Computed values

[DFT-r2SCAN] Y2TaPd9 [P4/mmm, No. 123], neutral antisite Y on the Pd sublattice (Y(Pd)) (site 4 of 4), simulation box of 24 atoms: electronic density of states near the Fermi level (within about 0.4 eV) = 0.389 states/eV per atom
[AM05] BaScCuTe3 [P21/m, No. 11], (001) slab, film thickness 9.2 Å: IP = 4.64 eV
[DFT-PBEsol] YGeS [P4/nmm], (101) surface, 17.2 Å film: work function Φ = 4.34 eV
[DFT-PBEsol] Y3AsS2 [P-3m1, No. 164] (remark: without LO-TO splitting): highest Γ-point phonon frequency = 284 cm^-1
[optB88-vdW] BaPt4In6 [I-42m], (001) surface, 5.0 Å film: theoretical electronic band gap = 0.00 eV
[HISS] Mg4P6N12S [I-43m], Ca substituting for Mg, 1 in 8: theoretical widest DOS gap near the Fermi level EF = 6.909 eV, theoretical HOMO-LUMO energy gap ΔEHL = 6.909 eV
[TM] CaYO2Cl [C2/m, No. 12], (010) slab, film thickness 7.9 Å: IP = 5.22 eV
[r2SCAN+rVV10] Ge2Sb4SeTe7 [Pm, No. 6], neutral antisite Se on the Sb sublattice (Se(Sb)) (site 1 of 4), supercell size: 28 atoms, reference: pure elements: defect formation enthalpy ΔHf = 0.80 eV